## AlCd2AgTe4 [I-42m], F_Te defect
r2SCAN+rVV10 with HSE06 band edges results
transition level ε(+/-) measured from the VBM: 0.95 eV
transition level ε(+/-) measured down from the CBM: 0.87 eV

## tetragonal PbO, C_O defect
HSE06 results
remark: further charges may be stable
transition level ε(-/2-) measured from the VBM: 1.49 eV
transition level ε(-/2-) measured down from the CBM: 0.47 eV

## T-TaYO4, H_i defect
HSE06 results
transition level ε(+/-) measured from the VBM: 4.12 eV
transition level ε(+/-) measured down from the CBM: 1.93 eV

## m-HfO2, Mg_Hf-Mg_Hf pair
r2SCAN results
remark: the host may rearrange around Mg_Hf–Mg_Hf(-1)
transition level ε(-/2-) measured from the VBM: 0.81 eV

## ZnY2S4 [Pnma], S_i defect
r2SCAN with HSE06 band edges results
remark: further charges may be stable
transition level ε(4+/2+) measured from the VBM: 0.21 eV
transition level ε(4+/2+) measured down from the CBM: 3.17 eV
transition level ε(2+/0) measured from the VBM: 0.47 eV
transition level ε(2+/0) measured down from the CBM: 2.91 eV
transition level ε(0/2-) measured from the VBM: 2.17 eV
transition level ε(0/2-) measured down from the CBM: 1.21 eV

## sinoite (Si2ON2), C_Si defect
r2SCAN with HSE06 band edges results
transition level ε(+/0) measured from the VBM: 0.54 eV
transition level ε(+/0) measured down from the CBM: 6.06 eV
transition level ε(0/2-) measured from the VBM: 5.23 eV
transition level ε(0/2-) measured down from the CBM: 1.38 eV

## AgAlSiSe4 [I-4], F on Se's site
HSE06 results
transition level ε(+/0) measured from the VBM: 1.36 eV
transition level ε(+/0) measured down from the CBM: 1.57 eV
transition level ε(0/-) measured from the VBM: 1.37 eV
transition level ε(0/-) measured down from the CBM: 1.57 eV

## corundum (Al2O3), C_O-C_Al pair
r2SCAN results
remark: the host may rearrange around C_Al–C_O(+4); a level of C_Al–C_O may be missing
transition level ε(4+/3+) measured from the VBM: 0.56 eV

## hexagonal La2O3 [P-3m1], V_La-Hf_La pair
r2SCAN results
transition level ε(+/0) measured from the VBM: 0.08 eV
transition level ε(0/2-) measured from the VBM: 0.83 eV

## CdAlSbTe [R3m], Sb vacancy
r2SCAN+rVV10 with HSE06 band edges results
remark: further charges may be stable
transition level ε(3+/+) measured from the VBM: 0.10 eV
transition level ε(3+/+) measured down from the CBM: 1.68 eV
transition level ε(+/0) measured from the VBM: 0.50 eV
transition level ε(+/0) measured down from the CBM: 1.27 eV
transition level ε(0/-) measured from the VBM: 0.65 eV
transition level ε(0/-) measured down from the CBM: 1.12 eV

## ZnCu2SiS4 [Pc], H_i defect
r2SCAN with HSE06 band edges results
transition level ε(+/-) measured from the VBM: 1.31 eV
transition level ε(+/-) measured down from the CBM: 1.74 eV

## Na8CsB21O36 [I-4], Mg_Na defect, 8g site at (0.1, 0.39, 0.95)
r2SCAN with HSE06 band edges results
remark: further charges may be stable
transition level ε(+/0) measured from the VBM: 5.08 eV
transition level ε(+/0) measured down from the CBM: 1.47 eV